First-principles data

Pt₂AgZn₂ (P4/mbm) was studied in PET-MAD-S 1.6 (machine-learned potential), where its volume equals 16 Å³/atom.